Calculated properties

low-cristobalite SiO2 (101) facet terminated by single silanols at 4.9/nm², C atom (bonded to 3 C and Y; one of 3 alike) of intact adsorbed Y(MeCp)3, at a coverage of 0.61/nm² by r2SCAN+rVV10 -> min. C-C bond distance 1.41 angstrom, largest bonded C–C distance 1.50 angstrom, bonded C–Y distance 2.77 angstrom, vertical distance above the highest heavy atom of the adsorbate-free surface 3.3 angstrom
gas-phase ion-pair dissociation e⁻ + InClBr2 → InClBr⁺ + Br⁻ + e⁻ by r2SCAN-D4//ωB97X-D3(BJ) (remark: not checked against measurements) -> thermochemical reaction threshold ΔE(0 K) 7.88 eV
clean InAs(110), reaction Bi (adatom) + As (top layer) → Bi (top layer) + As (adatom) (an adatom's exchange into the top layer), 1.57 nm² cell by r2SCAN+rVV10 -> zero-point correction to the activation barrier -0.01 eV, ZPE contribution to the reaction energy ΔE -0.01 eV
amorphous In-Ga-Zn oxide (In:Ga:Zn = 1:1:2), O atom (neighbours Ga at 1.84 Å (which has 3 O), Ga at 1.92 Å (5 O), In at 2.21 Å (6 O); 2.84 Å from the defect) at an O vacancy (charge +1; the missing O was bonded to 1 Ga and 2 Zn; nearest metals Ga at 1.8 Å, Zn at 2.0 Å, Zn at 2.4 Å, Zn at 3.5 Å and Zn at 3.7 Å) by LAK on r2SCAN geometries (remark: a learned potential made the glass; this form is never the stable one in HSE06) -> atomic s spin population ρ_s in the PAW sphere 0.008 electrons, p contribution to the atom's net spin in its projector augmented-wave (PAW) sphere 0.066 electrons